PBEsol on r2SCAN+rVV10 geometries gives a substrate-free ZrO₂ film 6 cation layers thick, cut parallel to the (111) plane of the monoclinic P21/c crystal (bare, doped with 2 Y for Zr and 1 O vacancy per 49 Å² cell, dopants in the second cation layer) (remark: the same calculation in r2SCAN+rVV10 missed its lab check) an E_seg(Y) relative to the slab's central layers (negative means segregation is preferred) of -0.531 eV per Y.